1. La5Ni2Al3 (Cmcm, orthorhombic): anisotropic Eliashberg theory in r2SCAN superconducting temperature by anisotropic Eliashberg theory in r2SCAN 4.7 K